Simulation summary

In2Al2PAs3 (P3m1, no. 156)
functional: WC
theoretical band gap Eg: 0.58 eV

In2PSb(110) slab (I-42d, no. 122), thickness t = 6.6 Å
functional: HISS
theoretical band gap Eg: 1.02 eV